With B2GP-PLYP-D3(BJ)//ωB97X-D3(BJ), we obtain for the gas-phase dissociative ionization e⁻ + GeMe(OMe) → GeMe + OCH3⁺ (rearranged) + 2 e⁻ (remark: not checked against measurements) a minimum energy thermochemically required for the reaction at 0 K of 11.09 eV.
Calculations on an ordered monolayer of the aminosilane C8H21NSi (O-H* + R-SiMe2(NMe2) → O-SiMe2R* + HNMe2, R = butyl) on hydroxylated α-Al2O3(0001), with 15.3 bridging OH per nm² (2.56 molecules per nm², 2 per cell) with r2SCAN+rVV10 on rev-vdW-DF2 geometries (remark: not checked against measurements) yield a monolayer formation energy per molecule from the uncoated substrate and the vapor (negative values favorable) of -0.69 eV.
With transition-state theory on HSE06-D3(BJ)//r2SCAN+rVV10, we obtain for the reaction N2H4(g) → N2H3* + H* (dissociative adsorption; N2H3 goes to the Al rest atom and H to the Al adatom) at an adatom and the nearest rest atom (bare Al and bare Al) on clean AlN(0001)-2×2 with Al adatoms (1.00 nm² cell) (remark: r2SCAN+rVV10 missed its lab check on barriers) a log10 k_ads→TS (k in s⁻¹) at 1100 °C of 10.9, a log10 k_ads→TS (k in s⁻¹) at 1350 °C of 11.4 and a log10 k_ads→TS (k in s⁻¹) at 1600 °C of 11.7.
With rev-vdW-DF2, we obtain for MoI* + * → Mo* + I* on Mo(111), with * a surface site a d(Mo–I) at the transition state for the bond being cleaved of 4.20 Å, a magnitude of the TS imaginary frequency with the slab atoms held fixed of 32 cm-1, a q_ads(TS), net Bader charge of -0.58 e and a zero-point energy correction to the forward activation energy of 0.00 eV.
Calculations on a surface Ir atom (bonded to 9 Ir, and to Br of the adsorbate; 1.2 Å below the adsorbate-free surface's top heavy atom; one of 2 alike) beside reacted Br2 (split into 2 × Br (on Ir)) on O-covered Ir(111) (0.25 ML, fcc sites, 2×2) (coverage 0.98 per nm²) with r2SCAN+rVV10 (remark: other products may be lower) yield a shortest Ir–Ir bond of 2.71 Å, a maximum bond distance r_max(Ir–Ir) of 2.74 Å and an iridium–bromine bond distance to the adsorbate of 2.43 Å.
Calculations on an isolated system of one neutral lithium atom and one neutral sodium atom (lowest electronic state found) with scalar-relativistic r2SCAN yield an energy of the next electron configuration found above the lowest at 0.25 Å separation of 0.40 eV, an energy of the next electron configuration found above the lowest at 0.3 Å separation of 0.50 eV, an energy of the next electron configuration found above the lowest at 0.35 Å separation of 0.49 eV, an energy of the next electron configuration found above the lowest at 0.4 Å separation of 0.19 eV, an energy of the next electron configuration found above the lowest at 0.45 Å separation of 0.40 eV and an energy of the next electron configuration found above the lowest at 0.5 Å separation of 0.94 eV.
With PBE0-D3(BJ)//ωB97X-D3(BJ), we obtain for the gas-phase dissociative electron attachment e⁻ + Ni(dmap)2 → Ni(dmap) + dmap⁻ (dmap: 1-dimethylamino-2-propoxo) (remark: not checked against measurements) a minimum energy thermochemically required for the reaction at 0 K of 2.62 eV.
Calculations on the gas-phase reaction GeCl4 → GeCl3 + Cl with a collision-limit estimate on PBE0-D3(BJ) (remark: not checked against measurements) yield a log10 of the upper-bound first-order rate constant (s⁻¹) in the high-pressure limit at 200 °C of -22.2, a log10 of the upper-bound first-order rate constant (s⁻¹) in the high-pressure limit at 300 °C of -15.2 and a log10 of the upper-bound first-order rate constant (s⁻¹) in the high-pressure limit at 400 °C of -10.3.
Calculations on the decomposition of surface-bound SiH2OH to surface-bound SiH2 and OH on silicon-terminated tetragonal WSi2(112) with optB88-vdW//rev-vdW-DF2 (remark: the same calculation in rev-vdW-DF2 missed its lab check) yield a forward barrier Ea,fwd, referenced to the adsorbed reactant of 0.08 eV.
Calculations on the HF + Si(GeH3)2(SiH3)(SiH2OH) reaction yielding SiH2F(OH) + SiH(GeH3)2(SiH3) in water (undissociated molecules at 1 mol/L in pure water, no explicit solvent) with ωB97M-V/C-PCM//B3LYP-D4 (remark: checked against only a few measurements) yield a ΔrG(25 °C) of -139.9 kJ/mol.
Calculations on gaseous SiH3(Me-amd)⁻ (doublet, anion of: (N,N'-dimethylacetamidinato)silane) with ωB97X-D3(BJ) (remark: the ion is at best metastable) yield a zero-point energy correction of 4.178 eV.
Calculations on an N atom (bonded to 2 N, and to Ru of the surface) of intact adsorbed benzotriazole on bare (110) face of RuAl (coverage 1.00 per nm²) with r2SCAN ΔSCF on r2SCAN+rVV10 geometries (remark: not checked against measurements) yield a core-level N 1s binding-energy shift (relative to N bonded to 2 N in gaseous benzotriazole, after adding the adsorbate-free surface's work function) of -1.86 eV, an initial-state part of the N 1s shift (relative to N bonded to 2 N in gaseous benzotriazole, after adding the adsorbate-free surface's work function) of 1.29 eV and a final-state (screening) part of the N 1s shift (relative to N bonded to 2 N in gaseous benzotriazole, after adding the adsorbate-free surface's work function) of -3.15 eV.